First-principles data

Ta₃In in Pm3̄n, Cd dopant on an In site (Cd_In), 1 out of 8 / optB88-vdW (remark: doubtful: it includes the strain energy of another functional's geometry) / substitution energy E_sub: 0.55 eV
Cd₂Hg₂SeTe₃ in Pm, Mn dopant on a Cd site (Mn_Cd) (next to 1 Se and 3 Te), 1 out of 8 / HSE06 hybrid DFT (remark: doubtful: it includes the strain energy of another functional's geometry) / substitution energy E_sub: -0.31 eV
HfTa₂Nb₂C₅ in R3̄m, Zr dopant on a Ta site (Zr_Ta), 1 out of 8 / SevenNet-l3i5 (machine-learned potential) / substitution energy E_sub: -0.70 eV
HfCrSi in Pnma, Ta dopant on a Hf site (Ta_Hf), 1 out of 8 / r2SCAN meta-GGA / substitution energy E_sub: 0.48 eV
LiBa₂AgP₂ in P6̄m2, Cd dopant on a Li site (Cd_Li), 1 out of 4 / r2SCAN meta-GGA / substitution energy E_sub: 1.23 eV
Fe5Co3Pt8 in Pm, Ga substituting for Fe (site 3 of 5), 1 in 10 / r2SCAN+rVV10 (remark: doubtful: it includes the strain energy of another functional's geometry) / substitution energy E_sub: -0.64 eV
Ca3Sb2S4Te2 in R-3m, As substituting for S (next to 3 Ca and 3 Sb), 1 in 16 / DFT-LDA (remark: doubtful: it includes the strain energy of another functional's geometry) / substitution energy E_sub: 2.00 eV
hR24-WB₃, C dopant on a B site (C_B), 1 out of 24 / DFT (PBEsol) / substitution energy E_sub: 1.43 eV
Sr₂Pt₃Ga₄Sn in P4̄m2, Ca dopant on a Sr site (Ca_Sr), 1 out of 8 / r2SCAN meta-GGA / substitution energy E_sub: 0.07 eV
SrCaBi₆ in P4/mmm, Ge dopant on a Bi site (Ge_Bi) (next to 8 Bi and 4 Sr), 1 out of 24 / HSE06 hybrid DFT (remark: doubtful: it includes the strain energy of another functional's geometry) / substitution energy E_sub: 0.54 eV
CaCo2P2 in P3221, Ru substituting for Co (site 2 of 2), 1 in 12 / MACE-MPA-0 (machine-learned potential) / substitution energy E_sub: 0.16 eV
La₃Sb in Pm3̄m, Si dopant on a Sb site (Si_Sb), 1 out of 8 / HSE06 hybrid DFT / substitution energy E_sub: 1.59 eV
V₂AlC MAX phase, Si dopant on a C site (Si_C), 1 out of 8 / OFR2 (remark: doubtful: it includes the strain energy of another functional's geometry) / substitution energy E_sub: 4.32 eV
orthorhombic LaGaO3 in Pnma, In substituting for Ga, 1 in 8 / DFT (PBEsol) / substitution energy E_sub: 1.44 eV
infinite-layer SrCuO₂ in P4/mmm, Ga dopant on a Cu site (Ga_Cu), 1 out of 8 / vdW-DF-cx (remark: doubtful: it includes the strain energy of another functional's geometry) / substitution energy E_sub: -1.89 eV
MgCdZn₂Se₄ in Cm, Sb dopant on a Se site (Sb_Se) (next to 1 Cd, 1 Mg and 2 Zn), 1 out of 16 / MACE-MPA-0 (machine-learned potential) / substitution energy E_sub: 2.09 eV
Cu₇Al in Fm3̄m, Zn dopant on an Al site (Zn_Al), 1 out of 4 / HSE06 hybrid DFT / substitution energy E_sub: 0.54 eV
SnSb₂Te₄ in R3̄m, Al dopant on a Sn site (Al_Sn), 1 out of 4 / HSE06 hybrid DFT (remark: doubtful: it includes the strain energy of another functional's geometry) / substitution energy E_sub: 0.33 eV
Ge3Si8C in P3m1, Sn substituting for Si (site 5 of 8), 1 in 32 / N12 (remark: doubtful: it includes the strain energy of another functional's geometry) / substitution energy E_sub: 1.00 eV
rock-salt ScS in Fm3̄m, Mn dopant on a Sc site (Mn_Sc), 1 out of 16 / r2SCAN meta-GGA / substitution energy E_sub: 2.13 eV
La₄InCl₅ in P1̄, Se dopant on a Cl site (Se_Cl) (site 2 of 3), 1 out of 20 / PET-OMAD-S (machine-learned potential) / substitution energy E_sub: 0.09 eV
Pd₆Ge₂Sb in P31m, Ga dopant on a Sb site (Ga_Sb), 1 out of 6 / DFT (PBEsol) (remark: doubtful) / substitution energy E_sub: -0.93 eV
K₂NaZnF₆ in I4/m, Sr dopant on a K site (Sr_K), 1 out of 6 / HSE06 hybrid DFT / substitution energy E_sub: -7.15 eV
Nb₅Ga₄ in P6₃/mcm, In dopant on a Ga site (In_Ga) (9-fold site), 1 out of 16 / MS0 (remark: doubtful: it includes the strain energy of another functional's geometry) / substitution energy E_sub: 1.09 eV